Simulation summary

DFT-PBE gives In3Ag5O4 (C2/m, monoclinic) (at 5 GPa) a V/N of 16.7 Å³/atom.
EAM (force field) gives FeCoNi (P3m1, trigonal) a V/N of 11.3 Å³/atom.
MACE-MPA-0 (machine-learned potential) predicts that Y2InGaO6 (P-6m2, hexagonal) (-1% biaxial strain in the (0001) plane) has a V/N of 13.6 Å³/atom.
vdW-DF-cx gives IrPt (P-3m1) a DOS near EF (about ±0.2 eV) of 1.475 states/eV per atom.
DFT-PBE predicts that AuGaTe2 (P4/nmm) (+1.5% biaxial strain in the (001) plane) has a DOS near EF (about ±0.2 eV) of 0.438 states/eV per atom and a mean biaxial stress (tension positive) of 1.876 GPa.
r²SCAN+D3(BJ) gives SbScSe2Te (R3m) a computed minimum direct energy gap of 0.919 eV.
DFT-PBEsol predicts that CuPb3Se2Te2 (Pm, monoclinic) has a V/N of 29.2 Å³/atom.
DFT-PBEsol predicts that SmLa (Pm-3m, cubic) has a magnetic moment per atom of 3.45 Bohr magnetons per atom.